Crystal, Symmetry, Case, Method, Remark, Result
monoclinic HfO2, -, "Co on the Hf site, charge -1, spin 2, about C1 symmetry, nucleus: O with 1 Co at 1.92 Å and 2 Hf at 2.04 to 2.12 Å, 1.92 Å from the atom with the most spin", HSE06, -, isotropic part of the ¹⁷O hyperfine tensor -19.4 MHz; electron–nuclear dipolar coupling constant T for ¹⁷O (A∥ = A_iso + 2T) -4.57 MHz; electric quadrupole interaction constant eQV_zz/h of O-17 -2.57 MHz; quadrupole asymmetry parameter 0.38; Voronoi spin population of the atom 0.188 electrons; s-orbital spin population in the atom's PAW sphere 0.010 electrons
alpha-quartz SiO2, P3221, "C on O's site next to interstitial Cu, charge +1, spin 1, about C1 symmetry, nucleus: O with 2 Si at 1.65 to 1.66 Å and 1 Cu at 2.11 Å, 3.56 Å from the atom with the most spin", r2SCAN on HSE06 geometries, the ground state is unsure; in a test radical the isotropic part was over 25% off the all-electron value, isotropic part of the ¹⁷O hyperfine tensor -5.69 MHz; electron–nuclear dipolar coupling constant T for ¹⁷O (A∥ = A_iso + 2T) -1.56 MHz